Simulation summary

| compound | space group | method | V/N [A^3/atom] |
|---|---|---|---|
| TlZnSm | P6_3/mmc, hexagonal | r2SCAN | 23.9 |